Cd2SnSiP4 (I-4) / PBEsol, with HSE06's band energies / weighted hole mobility 99 cm²/(V s) / hole mobility in the basal plane, where the crystal is tetragonal, trigonal or hexagonal 110 cm²/(V s)